First-principles data

Compound & Space group & Theory & E$_b$^BSE (lowest singlet exciton) [eV] & Exciton singlet–triplet splitting [meV] & Energy of the first non-dark singlet exciton relative to the lowest singlet [meV] \\
\hline
Cs4MgI6 & Im-3m & the Bethe-Salpeter equation (on r²SCAN's bands) & 0.841 & 207.4 & 0.000 \\